Computed values

P6/mmm ThIr5 (10-10) with a Pm-3m BaMoO3 (110) overlayer
functional: r²SCAN+rVV10
work of separation: 2.12 J/m²
shortest distance across: 2.04 Å
contact potential: -0.0383 eV

Pmna PdP2O6 (210) with a P-3m1 Sb2Te (0001) overlayer
functional: r²SCAN+rVV10
remark: this method failed a lab check: work of separation
work of separation: 0.826 J/m²

Fm-3m BaF2 (110) with a Pnnm CuSe2 (010) overlayer, lattice match 2
functional: r²SCAN+rVV10
remark: this method failed a lab check: work of separation
work of separation: 0.249 J/m²

Fm-3m Li3Sb (110) with a Fm-3m Mg2Ge (110) overlayer, lattice match 2
functional: r²SCAN+rVV10
work of separation: 1.56 J/m²
shortest distance across: 2.67 Å
interface dipole: 0.0108 eV

Fm-3m NaI(110) on P-31m PbSb2O6(10-11)
functional: r²SCAN+rVV10
work of separation: 0.524 J/m²
shortest distance across: 2.19 Å
interface dipole: -0.528 eV

Y2O3 (110) with a Rh (001) overlayer
functional: r²SCAN+rVV10
remark: this method failed a lab check: a work of adhesion's change between two substrates
work of separation: 1.89 J/m²
work of adhesion (at most twice the metal's surface energy): 1.89 J/m²
contact angle: 113 degrees

P4/nmm SrTiN2(001) on Fm-3m LiF(100)
functional: r²SCAN+rVV10
work of separation: 0.566 J/m²
shortest distance across: 2.10 Å
interface dipole: -0.473 eV

Immm Nb3B4 (011) with an Im-3m Cs (110) overlayer, lattice match 2
functional: r²SCAN+rVV10
work of separation: 1.25 J/m²
shortest distance across: 3.08 Å
contact potential: -3.37 eV

Pmc21 AlGaN2 (010) [wurtzite (10-10)] with a P63mc AlN (10-10) overlayer
functional: r²SCAN+rVV10
work of separation: 4.61 J/m²
shortest distance across: 1.89 Å
interface dipole: -0.391 eV

F-43m GaSb (111)A with a Fm-3m Au (111) overlayer
functional: r²SCAN+rVV10
remark: this method failed a lab check: work of separation
work of separation: 1.19 J/m²

P-3m1 Ta2C (0001) with a Fm-3m Pd (111) overlayer, lattice match 2
functional: r²SCAN+rVV10
work of separation: 5.67 J/m²
shortest distance across: 2.47 Å
contact potential: 0.305 eV

I4/mcm AgAuF4 (100) with a Fm-3m BaO (100) overlayer
functional: r²SCAN+rVV10
work of separation: 0.910 J/m²
shortest distance across: 2.70 Å
interface dipole: -2.75 eV